First-principles data

## reaction CoH<sub>2</sub>F(g) + e⁻ → CoHF⁺(g) + H⁻(g) + e⁻
CCSD(T)//ωB97X-D3(BJ) results
remark: not checked against measurements; some of this molecule's thresholds have a large triples correction; a ground state's spin is unsure; a species has a lower, rearranged form
thermochemical threshold E<sub>th</sub>(0 K): 10.62 eV

## reaction Rh(EtCp)(cod)* → Rh(cyclo[CCH2CH2CHCHCH2CH2CH])(EtCp)* + H* on Rh(211), cod: 1,5-cyclooctadiene
RPBE//rev-vdW-DF2 results
remark: this method puts whole depositions too far uphill
reaction energy for separately adsorbed reactants and products: -1.16 eV

## asymmetric 52.2° grain boundary (5 -11 3)/(-5 -9 7) (Σ31) in bcc Mo
LAK + Landauer transport results
remark: the same calculation in r2SCAN missed its lab check
RA: 0.966 fΩ m²
average reflection probability R for electrons incident from the (5 -11 3) grain: 53.0 %
average reflection probability R for electrons incident from the (-5 -9 7) grain: 52.4 %
G/A (Landauer): 0.5457 ×10¹⁵ S/m²

## substrate-free HfO<sub>2</sub> film 7 cation layers thick, cut parallel to the (-101) plane of the monoclinic P21/c crystal, bare surfaces
LDA on r²SCAN+rVV10 geometries results
remark: not checked against measurements
surface energy σ (mean of both faces): 1.71 J/m^2
energy measured from that of the bulk P21/c monoclinic structure: 529.1 meV per cation
absolute vacuum-level difference between the two surfaces: 0.00 eV

## a-Si<sub>3</sub>N<sub>4</sub> with 4.3 NH<sub>2</sub>/nm² and 4.3 NH/nm², tris(cyclopentadienyl)lanthanum adsorbed, in-plane cell area 1.16 nm²
r²SCAN+rVV10 results
remark: not checked against measurements; one patch of a glass that a learned potential made; the slab has a lower form
molecular adsorption energy (negative if bound): -1.56 eV

## cubic BAs (space group F-43m), interstitial F, in the lowest form on its migration path
DFT-PBEsol results
remark: a rival form or path lies close; not checked against measurements
diagonal component of the isotropic elastic dipole tensor, P<sub>11</sub> = P<sub>22</sub> = P<sub>33</sub> (charge state -1, E<sub>F</sub> at VBM, positive for lattice expansion): 9.2 eV

## amorphous SiO2 with 4.1 Si-CH3 per nm², Cl atom (bonded to Si of the surface) of reacted BCl3 (split into CH3BCl2 (with CH3 from the slab, with no bond to the surface) and Cl (on Si)), coverage 0.69 per nm²
HSE06 ΔSCF on r²SCAN+rVV10 geometries results
remark: not checked against measurements; one small patch, and a learned potential made the glass; other products may be lower
Cl 2p3/2 CLS vs. B-bonded Cl in gas-phase BCl<sub>3</sub>: -2.02 eV

## the reaction NH2* → NH* + H* on Hf/N-terminated HfN(100)
harmonic transition-state theory on rev-vdW-DF2 results
remark: this method missed its lab check on barriers; the program warned about an electronic state
log10(k<sub>1</sub>/s⁻¹), forward step, T = 200 °C: -4.5
log10(k<sub>1</sub>/s⁻¹), forward step, T = 300 °C: -1.3
log10(k<sub>1</sub>/s⁻¹), forward step, T = 400 °C: 0.9
log10 of the reverse rate constant in s⁻¹ at 300 °C, per site at unit coverages: 2.2